| formula | space group | system | theory | result |
|---|---|---|---|---|
| La7In | Fm-3m | +1.5% uniaxial strain along [110] | AM05 | DOS within ~0.2 eV of E_F 1.273 states/eV per atom; elastic strain energy 1.091 meV per atom; stress along the uniaxial loading direction (positive for tension) 0.666 GPa |
| Au3AgCu2 | P4/mmm | - | DFT (PBEsol) | DOS within ~0.2 eV of E_F 0.300 states/eV per atom; direction-averaged ω_p 8.179 eV; bare in-plane plasma frequency ω_p,ab 8.332 eV; intraband plasma frequency ω_p (E ∥ c) 7.865 eV; bulk resistivity × MFP, directional mean 8.624 10⁻¹⁶ Ω m²; resistivity–mean free path product in the basal plane 8.024 10⁻¹⁶ Ω m² |